Computed values

N12-SX run on CaAg2S2 (calcium silver sulfide) (P-3m1, no. 164), (10-11) facet, 9.5 Å thick layer finished: electron affinity χ = 2.93 eV
HSE run on PbCdSnTe3 (lead cadmium tin telluride) (Imm2, no. 44), (010) facet, 6.3 Å thick layer finished: electron affinity χ = 3.85 eV
r2SCAN+D3(BJ) run on RbLiWO4 (rubidium lithium tungsten oxide) (I-4, no. 82), (100) facet, 5.8 Å thick layer finished: electron affinity χ = 1.42 eV
HSE run on HfSSe, neutral S vacancy in a sheet, 36-atom cell (remark: doubtful: the k-mesh, or the interpolation on it, may be too coarse) finished: electron affinity χ = 4.75 eV
r2SCAN+D3(BJ) run on Ba2HfSe4 (barium hafnium selenide) (I4/mmm, no. 139), (100) facet, 12.8 Å thick layer finished: electron affinity χ = 3.57 eV
HISS run on Sn2HfF8 (tin hafnium fluoride), neutral point defect V_F (site 3 of 3) in a sheet, cell size N_atoms = 33 (remark: doubtful) finished: electron affinity χ = 3.00 eV
DFT-LDA run on Al2NP (010) surface (Cm, no. 8), 3.5 Å thick layer finished: electron affinity χ = 3.27 eV
GGA-PBEsol run on CsPbI3 (cesium lead iodide) (Cmcm, no. 63), (100) facet, 9.4 Å thick layer finished: electron affinity χ = 3.35 eV
DFT-LDA run on MgCuP (magnesium copper phosphide) (P6_3mc, no. 186), (11-20) facet, 9.9 Å thick layer (remark: doubtful: the cells may differ in a second way, such as a distortion that only some of them made, so their differences needn't come from the stated change) finished: electron affinity χ = 3.68 eV
HSE run on CuPS (010) surface (Pnma, no. 62), 3.5 Å thick layer finished: electron affinity χ = 3.81 eV
r²SCAN run on AlGa2BAs4 (11-20) surface (R3m, no. 160), 3.9 Å thick layer finished: electron affinity χ = 3.73 eV
HSE06+D3(BJ) run on LiZnCl3 (Cmc21), sheet, 3 layers finished: electron affinity χ = 2.68 eV
HSE run on Sr3SSe2 (11-20) surface (P-3m1, no. 164), 6.5 Å thick layer finished: electron affinity χ = 2.27 eV
OFR2 run on ZnGePAs (010) surface (Cc, no. 9), 15.7 Å thick layer finished: electron affinity χ = 4.45 eV
HSE run on Zn3SSe2 (010) surface (Cc, no. 9), 17.6 Å thick layer finished: electron affinity χ = 3.58 eV
GGA-PBEsol run on CaSn2Te3 (calcium tin telluride) (P-3m1, no. 164), (11-20) facet, 8.9 Å thick layer finished: electron affinity χ = 3.44 eV
HSE run on AlInAsSb (11-20) surface (P3m1, no. 156), 10.8 Å thick layer finished: electron affinity χ = 3.75 eV
GAM run on Rb2CdZn2O4 (C2/m), (110) surface, 6.5 Å film finished: electron affinity χ = 2.18 eV
GGA-PBEsol run on PdF4 (palladium fluoride), film, in (100) orientation,, roughly 12 Å in thickness, outermost F sites occupied by Cl finished: electron affinity χ = 7.84 eV
GGA-PBEsol run on Ti2RhNiSb2 (titanium rhodium nickel antimonide) (R3m, no. 160), (11-20) facet, 4.2 Å thick layer finished: electron affinity χ = 4.20 eV
GGA-PBEsol run on Ag2PbMnCl6 (silver lead manganese chloride) (R-3, no. 148), (10-10) facet, 7.7 Å thick layer finished: electron affinity χ = 4.11 eV
TASK run on CaNbO4 (calcium niobium oxide) (P-1, no. 2), (110) facet, 7.5 Å thick layer finished: electron affinity χ = 2.14 eV
HSEsol run on CdK2SbH (010) surface (P2_1/m, no. 11), 4.8 Å thick layer finished: electron affinity χ = 1.29 eV
GGA-PBEsol run on BaAgP (P63/mmc), (11-20) surface, 11.1 Å film finished: electron affinity χ = 3.15 eV